Calculated properties

scandium mononitride (Fm-3m), tensile axis ∥ [110], all other σij = 0 / r2SCAN (remark: this method missed its lab check; in r2SCAN an instability sets in before the peak) / ideal tensile strength (ITS, first local maximum in true stress) 47.5 GPa / ideal strength to Young's modulus ratio 0.117
intermediate of the gas-phase ligand exchange Hf(N(CH3)2)3Cp + AlCl3 → Hf(N(CH3)2)2CpCl + Al(N(CH3)2)Cl2, singlet state, off-pathway, with both old and new bonds present / r2SCAN-D4//ωB97X-D3(BJ) (remark: not checked against measurements) / ΔH_298 with respect to the isolated reactants -183.0 kJ mol⁻¹
amorphous In-Ga-Zn-O (In:Ga:Zn = 5:1:6), O atom (bonded to 1 In, 1 Ga and 2 Zn; 2.51 Å from the defect) at an O vacancy (charge +2; the missing O was bonded to 1 In, 1 Ga and 2 Zn; nearest metals Zn at 1.9 Å, Zn at 2.2 Å, Ga at 2.4 Å, In at 2.6 Å and Zn at 3.1 Å) / r2SCAN (remark: such values missed their lab check; a learned potential made the glass; the sign means little, as η is near 1) / C_Q (e²qQ/h) of ¹⁷O -3.55 MHz / quadrupolar asymmetry parameter ηQ 0.90
O3 on GaN(10-10) where each outermost Ga holds one NH2 and each outermost N holds one H, molecular adsorbate, areal density 1.01 nm⁻² / r2SCAN+rVV10 (remark: at best metastable, as a reacted form is lower in r2SCAN+rVV10) / shortest donor-H-to-acceptor distance in N-H···O hydrogen bonds from the surface 2.10 Å / largest change in d(O–O) from the free to the adsorbed molecule 0.037 Å
dissociation H2O* → OH* + H* on the Mo(110) surface precovered with 1.1 toluene molecules per nm², cell cross-section 1.75 nm^2 / optB88-vdW//rev-vdW-DF2 (remark: the same calculation in rev-vdW-DF2 missed its lab check on clean surfaces' barriers; any barrier to entering the layer is left out) / apparent activation energy relative to the gas-phase reactant -0.22 eV
gas-phase dissociation Hf(NiPr2)(OMe)3 → Hf(OMe)3 + NiPr2 / ωB97M-V//ωB97X-D3(BJ) (remark: not checked against measurements) / BDE at 0 K 4.03 eV
ordered Hf0.5Zr0.5O2 (Cmmm), Li_Zr defect / DD-RSH-CAM / charge-state transition level (+3/+2) referenced to the VBM 0.79 eV / charge-state transition level (+3/+2) under the CBM 5.73 eV / charge-state transition level (+2/+1) referenced to the VBM 1.80 eV / charge-state transition level (+2/+1) under the CBM 4.73 eV / charge-state transition level (+1/−3) referenced to the VBM 2.03 eV / charge-state transition level (+1/−3) under the CBM 4.50 eV
clean Al(111) single-crystal surface, ordered monolayer of the thiol C11H24OS (R-SH → RS* + ½ H2, R = 11-hydroxyundecyl), packing density 4.15 molecules/nm², 2 per supercell / rev-vdW-DF2 (remark: this kind of calculation missed its lab check) / monolayer thickness (top atom of the uncoated surface to top atom of the molecules, excluding H) 13.3 Å
Ge–O bond breaking by H3PO4(aq) in the oxide of SiGe modeled as a Ge(OH)3-OSiH3 cluster, microsolvated by 6 extra waters, 1 mol/L etchant, associative route / ωB97M-V/C-PCM//B3LYP-D4 (remark: this method missed its lab check) / Δ‡G at 25 °C (greatest increase from the reactants or any preceding local minimum) 63.4 kJ mol⁻¹ / log10 k (Eyring, per bond, k in s⁻¹, 25 °C, 1 M etchant) 1.7
threefold-coordinated Ga with a dangling bond, bonded to two Sb and one O, near the interface of Al2O3 on the Ga-terminated GaSb(001) surface, 0.2 Å into the GaSb from interface 1, the upper cation-terminated (001) face of GaSb against Al2O3, total charge 0, reaction: Ga• + HF → Ga-F + H / r2SCAN (remark: one path at one site in one model; the released atom ends up bonded, not free; an end point may not be fully relaxed; a higher saddle may be missing; more than one step, with one saddle converged; the path dips below its end; the products have a lower arrangement; not checked against measurements) / activation energy of the reverse reaction 0.98 eV
single absorbed water molecule (intact H₂O or 2 OH) in bulk amorphous In-Ga oxide, In:Ga = 2:1, at a site beside a void where it rests at charge 0 as two hydroxyls, with O bonded to Ga at 2.05 Å, In at 2.15 Å, In at 2.35 Å, and O bonded to Ga at 2.10 Å, In at 2.13 Å, In at 2.23 Å / HSE06 (relaxed in HSE06) (remark: a learned potential made the glass; not checked against measurements, and a related check on crystals missed; one site in one model) / energy of the dissociated state (two OH groups) relative to the molecular state -0.94 eV
amorphous In-Ga-Zn-O (In:Ga:Zn = 1:2:1), In atom (bonded to 6 O; 2.66 Å from the defect) at an O vacancy with two H 2.2 and 4.7 Å away (charge +2; as one H on metal and a hydroxyl; the missing O was bonded to 2 In, 1 Ga and 1 Zn; the metals nearest to the vacant site are Zn at 2.0 Å, Ga at 2.1 Å, In at 2.5 Å, In at 2.9 Å and Ga at 3.2 Å) / LAK on r2SCAN geometries (remark: such values missed their lab check, which had only other elements; a learned potential made the glass) / ¹¹⁵In quadrupolar coupling constant C_Q 163 MHz
intermediate in the aqueous oxidation of the Si-Si bond of Si(OH)3-Si(OH)3 (a cluster model of silicon) by peracetic acid, 3 further explicit waters, etchant at 1 mol/L, multistep oxidation; at this point: adduct / ωB97M-V/SMD//B3LYP-D4 / Si-Si WBO (bond to leaving group) 0.75 / net atomic charge of the silicon centre from intrinsic atomic orbitals 1.43 e / charge of the departing Si atom in the intrinsic atomic orbital basis 1.45 e
the gas-phase silylation RuOF4 + SiH2Cl2 → RuO(SiHCl2)F3 + HF / PW6B95-D3(BJ)//ωB97X-D3(BJ) (remark: not checked against measurements) / H(TS) − H(separated reactants) at 298 K on the singlet (S = 0) surface 124.1 kJ mol⁻¹
an extra In atom in amorphous HfO2, charge 0, mean over cells' lowest sites / r2SCAN (remark: this method missed its lab check; a learned potential made the glass; charge or spin leaves the guest in some cells) / dNN of In 2.21 Å
bare AlN(10-10), Si atom (bonded to 2 H and 2 I, and to N of the surface) of intact adsorbed SiH2I2, coverage 1.08 per nm² / PBEsol ΔSCF on r2SCAN+rVV10 geometries (remark: its lab check passed, but had no case like this; at best metastable, as a reacted form is lower) / binding energy Eb of the silicon 2p3/2 level with respect to the vacuum level of the surface without adsorbates (calibrated to one measured line) 106.74 eV
ferroelectric orthorhombic hafnium dioxide, V_O–Si_Hf center, charge -3, spin 1/2, on the O site with 3 Hf at a mean 2.10 Å, about C1 symmetry, nucleus: Si with 2 O at 1.76 to 1.79 Å and 2 Hf at 2.59 to 2.83 Å, part of the defect and with the most spin / HSE06 (remark: the electron may be partly the host's own; the isotropic part lacks core polarization) / weakest principal silicon-29 hyperfine coupling -178 MHz / middle principal silicon-29 HFC value by magnitude -193 MHz / ²⁹Si principal hyperfine coupling constant of largest magnitude -263 MHz
Al(acac) adsorbed on Al/Cu-terminated η2-CuAl(001) (axes b < c < a), acac: acetylacetonate / rev-vdW-DF2 (remark: this method missed its lab check) / formation energy ΔEf with respect to solid aluminum and gaseous CH4, H2O and H2 2.57 eV
amorphous In-Ga-Zn-O (In:Ga:Zn = 4:2:3), H atom (neighbours Zn at 1.58 Å (which has 3 O), Ga at 1.76 Å (4 O); nearest O at 2.35 and 2.44 Å) at an O vacancy with one H 3.7 Å away (charge -1; as H on metal; the missing O was bonded to 1 In, 1 Ga and 2 Zn; the metals nearest to the vacant site are Zn at 1.6 Å, In at 2.0 Å, In at 2.2 Å, Zn at 2.3 Å and Ga at 3.0 Å) / LAK on r2SCAN geometries (remark: such values missed their lab check, which had only other elements; a learned potential made the glass; it may ionize in a larger cell; metals trap two of the electrons, and in HSE06 such forms are almost never as stable as charge +1) / C_Q(²H) 0.091 MHz / quadrupolar asymmetry parameter ηQ 0.20
RuCl4 adsorbed on Al-precovered Ru(0001) with 13.8 Al atoms per nm², cell cross-section 1.02 nm^2 / rev-vdW-DF2 (remark: this method missed its lab check on clean surfaces) / Ead (negative = bound) -5.84 eV
bare tetragonal SrTiO3(001), TiO2-ended, ordered monolayer of C6H6O (R-OH → RO* + H*, R = phenyl, H* on a surface anion), packing density 4.95 molecules/nm², 3 per supercell / r2SCAN+rVV10 on rev-vdW-DF2 geometries (remark: not checked against measurements) / monolayer formation energy per molecule from the uncoated substrate and the vapor (negative values favorable) -1.82 eV
SiH2I adsorbed on Ni-terminated δ-Ni2Si(100) (axes b < a < c) precovered with 13.4 Si per nm², cell cross-section 1.05 nm^2 / rev-vdW-DF2 (remark: this method missed its lab check on clean surfaces; the surface itself rearranges) / formation energy E_f with respect to gaseous SiH4, HI and H2 -1.87 eV
H-terminated diamond(111) (one H per surface C atom), band of the antisymmetric N-C stretch of CH3 bonded to N (mixed with the rock of CH3 bonded to N; 3 modes per cell) at the reacting site after the step C-H* + Hf(NMe2)4 → C-Hf(NMe2)3* + HNMe2, supercell cross-section 0.9 nm² / rev-vdW-DF2 (remark: the product may have lower forms) / mean internuclear distance r of the bonds taking part in the stretch 1.455 Å
wurtzite Al0.67Sc0.33N with Hf on 8.33% of the cation sites and C on 8.33% of the anion sites, stress-free, one quasi-random Al28Sc16Hf4C4N44 cell, single domain / r2SCAN (remark: the same calculation in r2SCAN+rVV10 missed its lab check) / piezoelectric strain constant d33 30.9 pm/V / piezoelectric strain constant d31 -10.7 pm/V / piezoelectric strain constant d15 -1.5 pm/V / thin-film piezoelectric coefficient d33,f along c, substrate-clamped 15.75 pm/V